DFT results

* Zn4CdS3Te2 [Imm2], (010) facet, 8.1 Å film: HSE06 hybrid DFT surface energy 0.30 J/m2
* chalcopyrite BeGeN2, (110) facet, 7.4 Å film: DFT (PBEsol) surface energy 2.29 J/m2
* SnAg3La4 [I4/mmm], (100) facet, 10.8 Å film: r2SCAN+SOC (remark: doubtful: it includes the strain energy of another functional's geometry) surface energy 0.79 J/m2
* MgHgSe2 [Pna21], (100) surface, 7.4 Å film: TM (remark: doubtful: it includes the strain energy of another functional's geometry) surface energy 0.31 J/m2
* silver orthotellurate [R-3], (11-20) facet, 10.3 Å film: MACE-MPA-0 (machine-learned potential) surface energy 0.49 J/m2
* iridium trioxide [R-3c], (11-20) facet, 9.6 Å film: MACE-MPA-0 (machine-learned potential) surface energy 0.38 J/m2
* Pd2ZrMg [Fm-3m], (110) facet, 11.4 Å film: mBEEF surface energy 1.36 J/m2
* AlSiP3 [Pnma], (001) surface, 6.1 Å film: r2SCAN meta-GGA surface energy 0.49 J/m2